Relaxed structures from a DFT study of V on Si's site at the C core of the basal 90° Shockley partial in SiC (P63mc)

They can include metastable forms and reference structures, such as a clean host or a free molecule. Learned potentials proposed many of the starting structures, and made any amorphous part.

The defect in the dipole's cell (C448Si447V, net moment 1 μB), relaxed in r2SCAN:
896
Lattice="19.5304 -20.1947 -1.4829 17.7455 20.1947 1.5496 0 0 12.3107" pbc="T T T"
C 7.009 -2.979 -0.084
Si 5.33 -2.254 -0.105
C 19.098 -17.97 -0.039
Si 20.894 -17.346 -0.04
C 20.98 -15.451 -0.015
C 15.688 -15.425 -0.017
Si 17.461 -14.801 -0.011
Si 22.772 -14.826 -0.009
C 17.498 -12.908 0.011
C 22.813 -12.921 0.019
Si 15.736 -12.276 0.013
Si 21.04 -12.286 0.018
Si 26.385 -12.309 0.041
C 10.429 -10.415 0.024
C 15.735 -10.396 0.033
C 21.051 -10.39 0.039
C 26.396 -10.393 0.05
Si 13.963 -9.779 0.034
Si 19.271 -9.76 0.04
Si 24.617 -9.746 0.048
C 8.648 -7.951 0.006
Si 10.42 -7.356 0.039
C 31.812 -5.317 0.026
Si 6.933 -4.853 -0.032
Si 28.179 -4.575 0.035
C 33.734 -2.812 -0.01
C 28.169 -2.601 0
Si 31.966 -2.15 -0.025
C 13.941 -7.9 0.053
C 19.25 -7.863 0.061
C 24.615 -7.829 0.064
C 29.973 -7.824 0.051
Si 15.696 -7.259 0.062
Si 21.022 -7.23 0.067
Si 26.399 -7.177 0.066
C 10.412 -5.507 0.065
C 15.645 -5.375 0.088
C 20.968 -5.339 0.089
C 26.383 -5.256 0.08
Si 12.139 -4.819 0.088
Si 17.393 -4.728 0.093
Si 22.738 -4.693 0.096
C 12.083 -2.933 0.137
C 17.279 -2.835 0.118
C 22.622 -2.799 0.126
Si 15.484 -2.219 0.128
Si 20.795 -2.187 0.121
Si 26.226 -2.075 0.133
C 20.579 -0.304 0.141
Si 18.774 0.323 0.132
Si 10.319 -2.408 0.162
C 15.26 -0.334 0.156
Si 13.434 0.28 0.203
Si 24.049 0.369 0.197
C 25.843 -0.22 0.302
C 9.894 -0.573 0.463
C 8.303 -0.557 1.103
C 29.62 -0.195 1.301
C 4.432 -2.878 1.445
Si 7.886 -2.392 1.443
Si 2.708 -2.215 1.447
C 2.922 -0.32 1.406
Si 4.746 0.292 1.359
Si 31.41 0.386 1.423
C 4.908 2.184 1.414
Si 6.74 2.767 1.419
Si 18.241 -17.333 1.503
C 23.652 -15.471 1.527
C 18.326 -15.441 1.524
Si 14.832 -14.777 1.526
Si 20.108 -14.812 1.529
C 14.856 -12.894 1.548
Si 7.766 -7.35 1.539
C 7.779 -5.494 1.522
C 30.998 -2.759 1.528
Si 34.668 -2.186 1.522
Si 29.208 -2.051 1.499
C 34.877 -0.292 1.485
Si 36.68 0.333 1.496
C 31.585 2.275 1.496
Si 33.358 2.882 1.509
Si 28.166 3.021 1.525
C 6.811 4.678 1.485
C 28.179 4.869 1.54
Si 29.948 5.451 1.538
C 8.629 7.231 1.546
C 12.207 9.779 1.549
Si 10.429 10.439 1.542
C 15.8 12.31 1.529
C 21.099 12.283 1.533
Si 17.584 12.931 1.526
Si 22.871 12.887 1.535
Si 12.241 12.975 1.527
C 17.643 14.824 1.504
C 22.907 14.763 1.51
Si 14.098 15.485 1.501
Si 19.433 15.451 1.499
C 19.551 17.349 1.466
Si 17.808 17.995 1.467
C 20.15 -12.913 1.553
C 25.486 -12.943 1.574
Si 13.091 -12.272 1.55
Si 18.382 -12.283 1.554
Si 23.71 -12.294 1.565
C 13.088 -10.405 1.568
C 18.388 -10.394 1.575
C 23.724 -10.388 1.582
Si 11.313 -9.806 1.566
Si 16.613 -9.765 1.576
Si 21.941 -9.754 1.582
Si 27.29 -9.746 1.593
C 11.302 -7.944 1.578
C 16.588 -7.875 1.597
C 21.927 -7.85 1.602
C 27.296 -7.818 1.601
Si 13.054 -7.298 1.594
Si 18.352 -7.243 1.603
Si 23.706 -7.209 1.607
Si 29.079 -7.17 1.588
C 13.019 -5.424 1.622
C 18.296 -5.355 1.627
C 23.665 -5.31 1.628
C 29.092 -5.235 1.576
Si 9.541 -4.916 1.605
Si 14.753 -4.753 1.632
Si 20.054 -4.714 1.633
Si 30.924 -4.66 1.562
Si 25.445 -4.645 1.631
C 10.568 2.071 1.629
C 21.253 2.229 1.648
C 26.431 2.39 1.639
Si 12.333 2.776 1.65
Si 17.709 2.838 1.642
Si 22.99 2.877 1.646
C 12.245 4.676 1.603
C 17.619 4.727 1.612
C 22.923 4.761 1.611
Si 8.619 5.298 1.551
Si 14.027 5.335 1.604
Si 19.383 5.366 1.608
Si 24.665 5.432 1.596
C 13.995 7.242 1.579
C 19.342 7.258 1.584
C 24.644 7.301 1.578
C 29.954 7.32 1.558
Si 12.205 7.865 1.569
Si 17.561 7.88 1.579
Si 22.87 7.895 1.58
Si 28.18 7.922 1.563
C 17.551 9.771 1.557
C 22.857 9.767 1.563
Si 15.777 10.408 1.55
Si 21.089 10.397 1.556
Si 26.397 10.381 1.566
C 9.555 -3.085 1.672
C 14.654 -2.86 1.665
C 19.936 -2.821 1.657
C 25.352 -2.746 1.669
Si 12.871 -2.262 1.686
Si 18.128 -2.202 1.658
Si 23.488 -2.157 1.67
C 17.925 -0.317 1.672
C 23.221 -0.279 1.722
Si 16.113 0.309 1.685
Si 21.421 0.338 1.684
C 15.948 2.202 1.652
C 12.586 -0.38 1.77
Si 10.718 0.178 1.901
Si 26.624 0.544 1.883
Si 7.461 0.197 2.742
Si 28.832 0.548 2.805
C 5.601 -0.37 2.872
C 7.572 2.085 2.947
C 19.098 -17.97 3.04
Si 20.895 -17.345 3.04
Si 6.933 -4.852 3.046
C 7.007 -2.979 2.994
Si 5.324 -2.259 2.973
C 32.236 -0.263 2.975
Si 2.067 0.32 2.955
Si 34.034 0.349 3.019
C 2.231 2.212 2.978
C 34.203 2.239 3.045
C 29.008 2.395 3.041
Si 4.043 2.827 2.971
Si 30.767 2.943 3.043
Si 5.926 5.334 3.029
C 14.975 14.841 3.043
C 20.287 14.807 3.043
Si 22.068 15.421 3.04
Si 16.777 15.465 3.039
C 16.893 17.363 3.012
C 20.98 -15.451 3.064
C 15.688 -15.425 3.061
Si 17.461 -14.801 3.066
Si 22.773 -14.826 3.07
C 17.498 -12.908 3.089
C 22.813 -12.921 3.098
Si 15.736 -12.276 3.091
Si 21.04 -12.286 3.096
Si 26.385 -12.311 3.122
C 10.429 -10.415 3.102
C 15.736 -10.396 3.111
C 21.051 -10.391 3.117
C 26.397 -10.394 3.128
Si 13.963 -9.779 3.111
Si 19.272 -9.76 3.118
Si 24.618 -9.746 3.126
C 8.648 -7.951 3.084
C 13.941 -7.9 3.131
C 19.25 -7.863 3.139
C 24.615 -7.829 3.142
C 29.973 -7.824 3.128
Si 10.42 -7.356 3.117
Si 15.697 -7.259 3.139
Si 21.022 -7.23 3.144
Si 26.399 -7.177 3.143
C 10.412 -5.507 3.142
C 31.812 -5.317 3.103
Si 28.179 -4.575 3.113
C 33.734 -2.812 3.068
C 28.169 -2.601 3.078
Si 31.966 -2.15 3.053
C 9.515 4.68 3.103
C 14.942 4.711 3.15
C 25.547 4.832 3.136
C 30.812 4.817 3.071
Si 11.322 5.294 3.131
Si 16.715 5.354 3.146
Si 22.033 5.382 3.146
Si 27.301 5.467 3.09
C 11.313 7.222 3.11
C 16.674 7.253 3.121
C 21.997 7.268 3.122
C 27.295 7.327 3.1
Si 9.528 7.864 3.092
Si 14.887 7.874 3.115
Si 20.221 7.884 3.119
Si 25.52 7.913 3.113
C 9.536 9.789 3.081
C 14.883 9.773 3.093
C 20.208 9.768 3.098
C 25.511 9.774 3.106
Si 13.105 10.417 3.086
Si 18.438 10.404 3.092
Si 23.738 10.386 3.099
C 13.126 12.329 3.069
C 18.457 12.299 3.069
C 23.739 12.259 3.079
Si 14.919 12.944 3.064
Si 20.233 12.918 3.068
C 15.646 -5.376 3.165
C 20.969 -5.339 3.167
C 26.383 -5.256 3.158
Si 12.139 -4.819 3.165
Si 17.393 -4.728 3.17
Si 22.738 -4.693 3.174
C 12.084 -2.933 3.215
C 17.28 -2.836 3.195
C 22.622 -2.799 3.204
Si 10.32 -2.406 3.24
Si 15.486 -2.22 3.206
Si 20.795 -2.187 3.199
Si 26.226 -2.075 3.21
C 15.263 -0.335 3.234
C 20.58 -0.304 3.219
Si 18.774 0.323 3.21
C 13.266 2.168 3.205
C 18.611 2.215 3.186
C 23.869 2.26 3.192
V 9.514 2.641 3.175
Si 15.034 2.818 3.187
Si 20.362 2.851 3.182
Si 25.571 2.971 3.176
C 20.279 4.738 3.152
Si 13.438 0.276 3.282
Si 24.049 0.37 3.275
C 25.843 -0.22 3.379
C 9.895 -0.565 3.547
C 8.307 -0.553 4.172
C 29.62 -0.195 4.379
Si 4.75 0.291 4.441
C 4.433 -2.878 4.525
Si 7.887 -2.389 4.519
Si 2.709 -2.215 4.526
C 2.924 -0.319 4.487
Si 31.41 0.386 4.5
C 4.916 2.184 4.509
Si 6.752 2.769 4.512
C 19.551 17.348 4.545
Si 17.808 17.995 4.545
C 18.002 19.891 4.518
Si 18.241 -17.333 4.581
C 23.652 -15.47 4.606
C 18.326 -15.441 4.602
Si 14.832 -14.776 4.604
Si 20.108 -14.812 4.606
C 14.856 -12.894 4.626
C 20.149 -12.913 4.63
Si 13.091 -12.272 4.628
Si 18.382 -12.283 4.632
Si 23.71 -12.294 4.643
C 13.088 -10.405 4.646
Si 11.313 -9.806 4.644
Si 7.766 -7.35 4.616
C 7.779 -5.494 4.599
Si 30.924 -4.66 4.639
C 30.998 -2.759 4.605
Si 34.668 -2.186 4.6
Si 29.208 -2.051 4.577
C 34.877 -0.292 4.563
Si 36.68 0.333 4.575
C 31.585 2.275 4.574
Si 33.358 2.882 4.587
Si 28.166 3.021 4.602
C 6.813 4.678 4.568
C 28.179 4.869 4.618
Si 8.623 5.293 4.636
Si 29.948 5.451 4.615
C 8.631 7.228 4.635
C 29.954 7.32 4.636
Si 12.205 7.864 4.646
Si 28.18 7.922 4.64
C 12.207 9.779 4.627
C 17.551 9.771 4.635
C 22.857 9.767 4.64
Si 10.429 10.439 4.62
Si 15.777 10.408 4.628
Si 21.089 10.397 4.634
Si 26.397 10.381 4.644
C 15.8 12.31 4.607
C 21.099 12.283 4.611
Si 17.584 12.931 4.604
Si 22.871 12.887 4.613
Si 12.241 12.975 4.605
C 17.643 14.824 4.582
C 22.907 14.763 4.588
Si 14.098 15.485 4.579
Si 19.433 15.451 4.577
C 25.485 -12.944 4.653
C 18.388 -10.394 4.653
C 23.724 -10.388 4.66
Si 16.613 -9.765 4.654
Si 21.941 -9.754 4.66
Si 27.291 -9.746 4.67
C 11.302 -7.945 4.656
C 16.588 -7.875 4.675
C 21.928 -7.85 4.68
C 27.296 -7.818 4.678
Si 13.054 -7.298 4.672
Si 18.352 -7.243 4.681
Si 23.706 -7.209 4.685
Si 29.079 -7.17 4.666
C 13.02 -5.425 4.7
C 18.296 -5.355 4.705
C 23.665 -5.31 4.706
C 29.092 -5.235 4.654
Si 9.541 -4.917 4.682
Si 14.754 -4.754 4.709
Si 20.055 -4.714 4.71
Si 25.445 -4.645 4.709
C 9.555 -3.085 4.748
C 14.657 -2.863 4.743
C 19.936 -2.821 4.735
C 25.352 -2.746 4.746
Si 18.129 -2.202 4.736
Si 23.488 -2.157 4.748
C 15.949 2.201 4.732
C 21.252 2.229 4.726
C 26.431 2.39 4.716
Si 12.338 2.766 4.741
Si 17.709 2.837 4.721
Si 22.99 2.877 4.724
C 12.243 4.67 4.681
C 17.62 4.727 4.69
C 22.923 4.761 4.689
Si 14.026 5.332 4.681
Si 19.383 5.366 4.686
Si 24.665 5.432 4.674
C 13.994 7.24 4.656
C 19.342 7.258 4.661
C 24.644 7.301 4.656
Si 17.561 7.88 4.657
Si 22.87 7.895 4.657
Si 12.875 -2.267 4.764
C 12.595 -0.39 4.848
C 17.926 -0.317 4.75
C 23.221 -0.279 4.8
Si 16.114 0.308 4.764
Si 21.421 0.338 4.762
C 10.598 2.038 4.794
Si 10.735 0.165 4.996
Si 26.624 0.544 4.961
Si 7.493 0.206 5.82
C 5.618 -0.36 5.949
Si 28.832 0.548 5.883
Si 2.068 0.321 6.034
C 7.689 2.105 6.032
C 19.098 -17.97 6.118
Si 20.895 -17.345 6.118
C 20.98 -15.45 6.142
C 15.687 -15.424 6.139
Si 17.461 -14.801 6.144
Si 22.773 -14.826 6.148
Si 6.933 -4.852 6.123
C 7.009 -2.979 6.071
C 33.734 -2.812 6.145
Si 5.331 -2.254 6.05
Si 31.966 -2.15 6.13
C 32.235 -0.263 6.053
Si 34.034 0.349 6.097
C 2.232 2.213 6.058
C 34.203 2.239 6.123
C 29.008 2.395 6.119
Si 4.044 2.827 6.054
Si 30.766 2.943 6.12
C 30.812 4.817 6.148
Si 5.926 5.334 6.108
C 13.126 12.329 6.146
C 18.457 12.299 6.147
Si 14.919 12.944 6.142
Si 20.233 12.918 6.145
C 14.975 14.841 6.121
C 20.287 14.807 6.121
Si 22.068 15.421 6.119
Si 16.777 15.465 6.116
C 16.893 17.363 6.09
C 17.498 -12.908 6.167
C 22.812 -12.92 6.175
Si 15.735 -12.276 6.168
Si 21.04 -12.286 6.174
Si 26.388 -12.314 6.198
C 10.429 -10.415 6.18
C 15.735 -10.396 6.188
C 21.051 -10.39 6.194
C 26.399 -10.396 6.205
Si 13.962 -9.779 6.189
Si 19.271 -9.76 6.196
Si 24.619 -9.747 6.203
C 8.648 -7.951 6.161
C 13.941 -7.9 6.208
C 19.25 -7.863 6.217
C 24.615 -7.83 6.22
C 29.973 -7.824 6.206
Si 10.42 -7.357 6.194
Si 15.696 -7.259 6.218
Si 21.022 -7.231 6.222
Si 26.399 -7.177 6.221
C 10.412 -5.508 6.219
C 15.646 -5.376 6.244
C 20.969 -5.339 6.245
C 26.383 -5.256 6.236
C 31.812 -5.317 6.181
Si 12.139 -4.821 6.243
Si 17.393 -4.728 6.248
Si 28.179 -4.575 6.191
C 28.169 -2.601 6.156
Si 9.557 2.69 6.214
C 9.532 4.624 6.19
C 14.942 4.711 6.228
C 20.279 4.738 6.23
C 25.547 4.832 6.214
Si 11.324 5.295 6.208
Si 16.714 5.354 6.224
Si 22.033 5.382 6.224
Si 27.301 5.467 6.168
C 11.311 7.219 6.187
C 16.674 7.253 6.199
C 21.997 7.268 6.2
C 27.295 7.327 6.177
Si 9.53 7.867 6.171
Si 14.886 7.873 6.192
Si 20.221 7.884 6.197
Si 25.52 7.913 6.19
C 9.537 9.79 6.16
C 14.883 9.772 6.17
C 20.208 9.768 6.176
C 25.511 9.774 6.184
Si 13.105 10.417 6.164
Si 18.438 10.404 6.17
Si 23.738 10.386 6.176
C 23.739 12.259 6.157
Si 22.738 -4.693 6.251
C 12.085 -2.937 6.292
C 17.28 -2.836 6.274
C 22.622 -2.799 6.282
Si 10.32 -2.414 6.32
Si 15.486 -2.221 6.284
Si 20.795 -2.187 6.277
Si 26.226 -2.075 6.288
C 15.264 -0.336 6.313
C 20.58 -0.304 6.297
Si 18.774 0.323 6.288
C 13.275 2.169 6.291
C 18.611 2.215 6.264
C 23.869 2.26 6.269
Si 15.037 2.819 6.27
Si 20.362 2.851 6.26
Si 25.571 2.971 6.253
Si 13.441 0.276 6.361
Si 24.049 0.37 6.352
C 25.843 -0.22 6.457
C 9.899 -0.584 6.62
C 8.311 -0.56 7.254
C 29.62 -0.195 7.457
Si 4.758 0.293 7.516
C 4.435 -2.875 7.601
Si 7.888 -2.392 7.598
Si 2.711 -2.214 7.604
C 2.929 -0.318 7.563
C 34.877 -0.292 7.641
Si 31.41 0.386 7.578
C 4.937 2.184 7.579
Si 6.779 2.769 7.587
C 6.82 4.677 7.644
C 19.552 17.349 7.623
Si 17.808 17.995 7.623
C 18.003 19.891 7.596
Si 18.24 -17.332 7.658
C 23.655 -15.47 7.682
C 18.325 -15.441 7.679
Si 14.832 -14.776 7.681
Si 20.107 -14.811 7.684
C 14.856 -12.894 7.704
C 20.149 -12.912 7.708
C 25.487 -12.945 7.729
Si 13.091 -12.272 7.706
Si 18.381 -12.282 7.709
Si 23.711 -12.294 7.72
C 13.088 -10.405 7.724
C 18.387 -10.394 7.73
C 23.724 -10.388 7.737
Si 11.313 -9.806 7.722
Si 16.613 -9.765 7.732
Si 21.941 -9.754 7.738
Si 27.291 -9.746 7.748
C 11.302 -7.945 7.734
Si 7.766 -7.351 7.694
Si 13.054 -7.298 7.75
Si 29.079 -7.17 7.744
C 7.778 -5.495 7.677
C 29.092 -5.235 7.731
Si 30.924 -4.66 7.717
C 30.998 -2.759 7.683
Si 34.668 -2.185 7.678
Si 29.208 -2.051 7.654
Si 36.68 0.333 7.652
C 31.585 2.275 7.651
Si 33.358 2.882 7.664
Si 28.166 3.021 7.68
C 28.179 4.869 7.696
Si 8.628 5.286 7.712
Si 29.948 5.451 7.693
C 8.636 7.219 7.708
C 13.993 7.239 7.734
C 19.341 7.258 7.739
C 24.644 7.301 7.733
C 29.954 7.32 7.714
Si 12.205 7.864 7.724
Si 17.56 7.88 7.734
Si 22.87 7.895 7.735
Si 28.18 7.922 7.718
C 12.207 9.778 7.705
C 17.551 9.771 7.712
C 22.857 9.767 7.718
Si 10.43 10.439 7.698
Si 15.777 10.407 7.706
Si 21.089 10.397 7.711
Si 26.397 10.38 7.721
C 15.8 12.31 7.684
C 21.099 12.284 7.689
Si 17.584 12.931 7.682
Si 22.871 12.887 7.69
Si 12.242 12.975 7.682
C 17.643 14.824 7.659
C 22.907 14.763 7.666
Si 14.098 15.485 7.656
Si 19.433 15.452 7.655
C 16.588 -7.875 7.753
C 21.928 -7.85 7.757
C 27.296 -7.818 7.756
Si 18.352 -7.243 7.759
Si 23.707 -7.209 7.762
C 13.019 -5.425 7.778
C 18.296 -5.355 7.783
C 23.665 -5.31 7.783
Si 9.541 -4.92 7.761
Si 14.753 -4.753 7.787
Si 20.054 -4.714 7.788
Si 25.445 -4.645 7.786
C 9.555 -3.091 7.828
C 14.653 -2.86 7.82
C 19.936 -2.821 7.813
C 25.352 -2.746 7.824
Si 12.869 -2.261 7.841
Si 18.128 -2.202 7.814
Si 23.488 -2.157 7.825
C 17.925 -0.317 7.829
Si 16.113 0.309 7.843
Si 21.422 0.338 7.839
C 10.515 2.083 7.814
C 15.95 2.202 7.813
C 21.253 2.229 7.803
C 26.431 2.39 7.794
Si 12.313 2.767 7.806
Si 17.71 2.838 7.8
Si 22.99 2.877 7.802
C 12.24 4.67 7.759
C 17.619 4.726 7.768
C 22.923 4.761 7.767
Si 14.024 5.331 7.759
Si 19.383 5.366 7.764
Si 24.665 5.431 7.752
C 12.582 -0.378 7.924
C 23.221 -0.279 7.877
Si 26.624 0.544 8.039
Si 10.709 0.183 8.055
Si 7.492 0.206 8.901
C 5.619 -0.36 9.027
Si 28.832 0.548 8.96
C 7.01 -2.979 9.15
Si 5.331 -2.253 9.128
C 32.235 -0.263 9.13
Si 2.07 0.321 9.11
C 7.684 2.105 9.118
C 2.237 2.213 9.132
Si 4.052 2.827 9.126
C 19.097 -17.97 9.193
Si 20.894 -17.345 9.191
C 20.98 -15.45 9.218
C 15.687 -15.425 9.216
Si 17.461 -14.801 9.222
Si 22.772 -14.825 9.224
C 17.498 -12.908 9.244
Si 15.735 -12.276 9.246
C 8.648 -7.951 9.239
Si 6.934 -4.853 9.201
C 33.734 -2.812 9.223
C 28.169 -2.601 9.233
Si 31.966 -2.15 9.208
Si 34.033 0.349 9.174
C 34.202 2.239 9.2
C 29.008 2.395 9.197
Si 30.766 2.943 9.198
C 30.812 4.817 9.226
Si 5.928 5.333 9.184
Si 27.301 5.467 9.246
Si 9.531 7.865 9.248
C 9.537 9.789 9.237
C 14.883 9.772 9.248
Si 13.105 10.416 9.241
Si 18.439 10.404 9.247
C 13.126 12.329 9.224
C 18.457 12.3 9.224
C 23.739 12.259 9.235
Si 14.919 12.944 9.22
Si 20.234 12.918 9.223
C 14.975 14.841 9.199
C 20.288 14.807 9.199
Si 22.069 15.422 9.196
Si 16.777 15.465 9.194
C 16.893 17.363 9.167
C 22.812 -12.92 9.252
Si 21.039 -12.286 9.251
Si 26.387 -12.313 9.275
C 10.429 -10.415 9.257
C 15.735 -10.396 9.266
C 21.051 -10.39 9.272
C 26.398 -10.395 9.283
Si 13.963 -9.779 9.267
Si 19.271 -9.76 9.273
Si 24.618 -9.747 9.281
C 13.941 -7.9 9.286
C 19.25 -7.863 9.294
C 24.615 -7.83 9.297
C 29.973 -7.824 9.283
Si 10.42 -7.357 9.272
Si 15.696 -7.259 9.295
Si 21.022 -7.23 9.3
Si 26.399 -7.177 9.298
C 10.412 -5.508 9.298
C 15.645 -5.375 9.321
C 20.969 -5.339 9.322
C 26.383 -5.256 9.313
C 31.812 -5.317 9.259
Si 12.139 -4.819 9.321
Si 17.393 -4.728 9.326
Si 22.738 -4.693 9.329
Si 28.179 -4.575 9.268
C 18.613 2.215 9.342
C 23.869 2.26 9.347
Si 9.543 2.694 9.298
Si 15.025 2.817 9.343
Si 20.363 2.852 9.337
Si 25.571 2.971 9.331
C 9.528 4.626 9.271
C 14.939 4.71 9.305
C 20.279 4.738 9.307
C 25.547 4.832 9.292
Si 11.322 5.295 9.288
Si 16.713 5.353 9.301
Si 22.033 5.382 9.301
C 11.311 7.219 9.265
C 16.673 7.252 9.276
C 21.997 7.268 9.278
C 27.295 7.327 9.255
Si 14.886 7.872 9.27
Si 20.221 7.884 9.274
Si 25.52 7.913 9.268
C 20.208 9.768 9.254
C 25.511 9.773 9.262
Si 23.738 10.386 9.254
C 12.084 -2.933 9.37
C 17.279 -2.835 9.351
C 22.622 -2.799 9.36
Si 10.32 -2.408 9.394
Si 15.483 -2.219 9.362
Si 20.795 -2.187 9.355
Si 26.226 -2.075 9.366
C 15.259 -0.334 9.39
C 20.58 -0.304 9.374
Si 13.431 0.278 9.437
Si 18.775 0.323 9.366
Si 24.049 0.369 9.43
C 13.249 2.17 9.361
C 25.843 -0.22 9.535
C 9.898 -0.573 9.693
C 8.308 -0.558 10.335
C 29.62 -0.195 10.534
C 2.928 -0.318 10.64
Si 4.756 0.293 10.594
Si 18.241 -17.333 10.736
C 4.435 -2.875 10.679
Si 7.888 -2.391 10.676
Si 2.711 -2.214 10.681
Si 29.208 -2.051 10.732
C 34.877 -0.292 10.718
Si 36.68 0.333 10.729
Si 31.41 0.386 10.656
C 4.933 2.184 10.657
C 31.585 2.275 10.729
Si 6.773 2.769 10.664
Si 33.358 2.882 10.742
C 6.818 4.678 10.722
C 17.643 14.824 10.737
C 22.907 14.764 10.744
Si 14.098 15.485 10.734
Si 19.434 15.452 10.732
C 19.553 17.349 10.7
Si 17.809 17.995 10.7
C 18.004 19.891 10.673
C 23.651 -15.47 10.757
C 18.326 -15.441 10.757
Si 14.832 -14.777 10.759
Si 20.108 -14.812 10.761
C 14.856 -12.894 10.782
C 20.149 -12.913 10.786
C 25.484 -12.943 10.805
Si 13.091 -12.272 10.784
Si 18.382 -12.283 10.787
Si 23.709 -12.293 10.797
C 13.088 -10.405 10.801
C 18.388 -10.394 10.808
C 23.724 -10.388 10.815
Si 11.313 -9.806 10.8
Si 16.613 -9.765 10.809
Si 21.941 -9.754 10.815
Si 27.29 -9.745 10.826
C 11.302 -7.945 10.812
C 16.588 -7.875 10.831
C 21.927 -7.85 10.835
C 27.296 -7.817 10.833
Si 7.766 -7.35 10.772
Si 13.054 -7.298 10.827
Si 18.352 -7.243 10.837
Si 23.706 -7.209 10.84
Si 29.079 -7.17 10.821
C 7.779 -5.494 10.755
C 29.092 -5.235 10.809
Si 9.541 -4.917 10.838
Si 30.924 -4.66 10.795
C 30.998 -2.759 10.761
Si 34.668 -2.186 10.755
Si 28.166 3.021 10.758
C 12.239 4.672 10.838
C 17.619 4.726 10.845
C 22.923 4.761 10.844
C 28.179 4.869 10.773
Si 8.625 5.29 10.789
Si 14.024 5.331 10.838
Si 19.383 5.366 10.841
Si 24.665 5.431 10.829
Si 29.948 5.451 10.771
C 8.635 7.221 10.785
C 13.993 7.24 10.812
C 19.341 7.258 10.817
C 24.644 7.301 10.811
C 29.954 7.32 10.791
Si 12.204 7.864 10.802
Si 17.56 7.88 10.812
Si 22.87 7.895 10.813
Si 28.18 7.922 10.796
C 12.207 9.778 10.782
C 17.551 9.771 10.79
C 22.857 9.767 10.796
Si 10.43 10.44 10.775
Si 15.777 10.408 10.783
Si 21.089 10.397 10.789
Si 26.397 10.38 10.799
C 15.8 12.31 10.762
C 21.099 12.284 10.766
Si 17.584 12.932 10.759
Si 22.871 12.887 10.768
Si 12.242 12.975 10.76
C 13.019 -5.424 10.855
C 18.295 -5.355 10.86
C 23.665 -5.31 10.861
Si 14.752 -4.752 10.865
Si 20.054 -4.714 10.866
Si 25.445 -4.645 10.864
C 9.556 -3.087 10.904
C 14.652 -2.859 10.898
C 19.936 -2.821 10.89
C 25.352 -2.746 10.902
Si 12.868 -2.259 10.919
Si 18.128 -2.202 10.891
Si 23.488 -2.157 10.903
C 17.924 -0.316 10.906
Si 16.111 0.309 10.919
Si 21.422 0.338 10.917
C 10.509 2.087 10.893
C 15.947 2.202 10.884
C 21.253 2.229 10.881
C 26.431 2.39 10.872
Si 12.309 2.77 10.887
Si 17.708 2.837 10.875
Si 22.99 2.877 10.88
C 12.579 -0.376 11.004
C 23.221 -0.279 10.955
Si 10.705 0.187 11.134
Si 26.624 0.544 11.116
Si 7.488 0.207 11.98
Si 28.832 0.548 12.038
C 5.615 -0.36 12.106
C 32.235 -0.263 12.208
Si 2.066 0.321 12.186
C 7.677 2.106 12.197
C 2.229 2.213 12.207
Si 4.039 2.828 12.198
C 16.893 17.363 12.245
Si 34.034 0.349 12.252
C 34.203 2.239 12.278
C 29.008 2.395 12.275
Si 30.766 2.943 12.276
C 9.526 4.632 12.348
C 30.812 4.817 12.304
Si 5.924 5.335 12.261
Si 27.301 5.467 12.323
C 11.31 7.221 12.343
C 27.295 7.327 12.333
Si 9.529 7.87 12.324
Si 14.887 7.874 12.347
Si 25.52 7.913 12.346
C 9.537 9.792 12.313
C 14.883 9.773 12.325
C 20.208 9.768 12.331
C 25.511 9.774 12.339
Si 13.105 10.417 12.319
Si 18.439 10.404 12.325
Si 23.738 10.386 12.332
C 13.126 12.329 12.301
C 18.457 12.3 12.302
C 23.739 12.259 12.312
Si 14.919 12.944 12.297
Si 20.234 12.918 12.301
C 14.975 14.841 12.276
C 20.288 14.807 12.276
Si 22.069 15.422 12.273
Si 16.777 15.465 12.272
C 13.265 2.172 12.432
C 18.611 2.215 12.418
C 23.869 2.26 12.425
Si 9.532 2.705 12.379
Si 15.033 2.819 12.417
Si 20.362 2.851 12.414
Si 25.571 2.971 12.409
C 14.942 4.711 12.382
C 20.279 4.738 12.385
C 25.547 4.832 12.369
Si 11.322 5.298 12.367
Si 16.714 5.354 12.379
Si 22.033 5.382 12.379
C 16.674 7.253 12.354
C 21.997 7.268 12.355
Si 20.221 7.884 12.352
C 18.002 19.891 13.75
